Q: What does r2SCAN give for an In atom (bonded to 6 O; to 5 O without the defect; 2.57 Å from the defect) at interstitial H (charge -1; as a hydroxyl; nearest metals Ga at 2.4 Å, In at 2.6 Å, In at 2.7 Å, In at 3.2 Å and In at 3.2 Å) in a-In–Ga–Zn–O with cation ratio In:Ga:Zn = 2:2:1 (remark: such values missed their lab check, which had only other elements; a learned potential made the glass; metals trap two of the electrons, and in HSE06 such forms are almost never as stable as charge +1; includes a lasting rearrangement of the glass)?
A: The quadrupole coupling C_Q of ¹¹⁵In is 247 MHz and the field-gradient asymmetry η is 0.37.

Q: What does r2SCAN give for the Ru_Al–F_Al pair (with F off-center) in aluminum in Fm-3m (108-site cell, d_pair = 3.44 Å, site-to-site distance 4.88 Å, 2 host neighbors in common, CN(F–Al) = 3)?
A: The change in the relaxation volume on pairing is 0.9 Å³, the largest displacement of a host atom is 0.17 Å, the Bader charge of Ru is -3.16 e, the shortest Ru-Al distance is 2.73 Å, the displacement of Ru off the lattice site is 0.06 Å and the Bader charge of F is -1.04 e.

Q: What does r2SCAN give for an In atom (bonded to 5 O; 3.29 Å from the defect) at interstitial H (charge -1; as H on metal; nearest metals Ga at 1.6 Å, Ga at 2.3 Å, Zn at 2.6 Å, Zn at 3.1 Å and Zn at 3.3 Å) in a-In–Ga–Zn–O with cation ratio In:Ga:Zn = 1:3:6 (remark: such values missed their lab check, which had only other elements; a learned potential made the glass; usually not the lowest form at this charge)?
A: The quadrupole coupling C_Q of ¹¹⁵In is 183 MHz and the field-gradient asymmetry η is 0.68.

Task: estimate the r2SCAN on rescaled PBEsol geometries result for a freestanding 0.4 nm thick membrane with (110) surface orientation, made of cobalt aluminide in Pm-3m (2 monolayers, 300 K, transport along [1-10]) (remark: not checked against measurements; functionals differ widely on its moments).
Answer: ballistic conductance per width (Fermi level shifted by -0.2 eV) 5.26 G₀/nm, ballistic conductance per width (Fermi level shifted by -0.1 eV) 5.17 G₀/nm, ballistic conductance per width (Fermi level shifted by +0.1 eV) 5.53 G₀/nm and ballistic conductance per width (Fermi level shifted by +0.2 eV) 5.86 G₀/nm